r2SCAN+rVV10 with HSE06 band edges run on Rb₂Te₃ [Pnma, no. 62], Sb substitutional on Te (Sb_Te), Wyckoff 4c, x = 0.38, y = 0.25, z = 0.17 finished: number of unpaired spins in charge state +1 = 0.00, number of unpaired spins in charge state 0 = 1, number of unpaired spins in charge state -1 = 0.00
hybrid DFT (HSE06) run on α-quartz GeO2 [P3121], Y on Ge's site (remark: Y_Ge can rearrange into a lower defect) finished: magnetic moment (q = 0) = 1 μB, magnetic moment (q = -1) = 0 μB
hybrid DFT (HSE06) run on LiO₆OsSm₂ (011) [P2₁/c, no. 14], a half-occupied layer of Li termination above O, from the bulk band edges (remark: 4f levels left out) finished: ionization potential (IP) = 4.69 eV
DFT (r2SCAN) run on Ge₃La₅ (101̄1) [P6₃/mcm, no. 193], La termination above Ge finished: direction-averaged surface stress (tensile positive) = 1.0 N/m
DFT (r2SCAN) run on In₁.₂₅Al₀.₇₅O₃ [R3̄c, no. 167], substitutionally disordered alloy finished: atomic volume = 11.1 A^3/atom
DFT (r2SCAN) run on La₂(HPO₃)₃·H₂O (001) [C2/c, no. 15], H termination above O finished: change in distance of the outermost H atoms from the slab midplane on relaxation = 0.09 Å
r2SCAN+rVV10 run on Ga₄Sb₂SeSn (001) [I4̄2m, no. 121], a half-occupied layer of Sb termination above 2 Ga finished: change in distance of the outermost Sb atoms from the slab midplane on relaxation = 0.09 Å
hybrid DFT (HSE06) run on H-lanthanum orthoborate, interstitial H (Hᵢ) finished: E(+1/-1) - E_VBM = 3.42 eV, E_CBM - E(+1/-1) = 2.83 eV
DFT (r2SCAN) run on NSr₆Zn₂ (001) [P2₁/c, no. 14], a half-occupied layer of Zn termination above Sr finished: surface energy σ = 0.60 J/m2
r2SCAN+rVV10 with HSE06 band edges run on C₁₈H₁₅CrNO₃ [P1̄, no. 2], Cr-site vacancy (V_Cr) finished: number of unpaired spins in charge state 0 = 0.00, number of unpaired spins in charge state -1 = 1, number of unpaired spins in charge state -2 = 0.00
DFT (r2SCAN) run on CaO₁₁Ti₅ (010) [Pnma, no. 62], O termination above O and Ti₂O, from the bulk band edges finished: E_vac − E_CBM = 4.15 eV
r2SCAN with HSE06 band edges run on LaO₁₂Y₇ [C2/c, no. 15], Mg substitutional on Y (Mg_Y), at (0, 0.5, 0) on the 4b Wyckoff position finished: ZPL position for electron capture by a center of charge 0 = 4.41 eV, Franck–Condon shift for electron capture at charge 0 = 1.21 eV, average vibrational quantum for electron capture by a centre of charge 0 = 48 meV, S (Huang–Rhys, lower bound) for e⁻ capture at q = 0 = 25.2, classical barrier height Eb for radiationless electron capture at defect charge 0 = 2.12 eV, peak photon energy emitted if electron capture by the 0 charge state is radiative = 3.20 eV
DFT (r2SCAN) run on hexagonal Pd2Ge [P-62m], dilute P solute (remark: it replaces Ge; with a chemical potential of -1.15 eV for the replaced atom) finished: impurity solution energy relative to its pure element = -1.32 eV
DD-RSH-CAM run on BaCa₂MgO₈Si₂ [P3̄, no. 147], Al substitutional on Si (Al_Si) finished: E(+2/+1) - E_VBM = 0.81 eV, E_CBM - E(+2/+1) = 7.99 eV, E(+1/0) - E_VBM = 1.53 eV, E_CBM - E(+1/0) = 7.27 eV, E(0/-1) - E_VBM = 2.86 eV, E_CBM - E(0/-1) = 5.95 eV
r2SCAN with HSE06 band edges run on Cu₂Ga₂S₃Se [C2, no. 5], N substitutional on Se (N_Se) finished: number of unpaired spins in charge state 0 = 1, number of unpaired spins in charge state -1 = 0.00
r2SCAN+rVV10 with HSE06 band edges run on CsGaSe₃ [P2₁/c, no. 14], P substitutional on Se (P_Se), 4e site, x = 0.05, y = 0.68, z = 0.86, in the growth limit that most favours the defect finished: defect formation energy of the +1 charge state for EF at the valence band edge = 1.08 eV, defect formation energy of the 0 charge state for EF at the valence band edge = 1.82 eV, defect formation energy of the -1 charge state for EF at the valence band edge = 2.66 eV